{"formula": "amorphous InGaZnO4 (cooled at 270 K/ps)", "case": "Zn atom (bonded to 4 O at 1.95 to 1.98 Å), defect-free, quenched sample 6", "xc": "LAK on r2SCAN geometries", "remark": "such values missed their lab check; a learned potential made the glass", "nuclear quadrupole coupling constant C_Q of ⁶⁷Zn [MHz]": 8.2}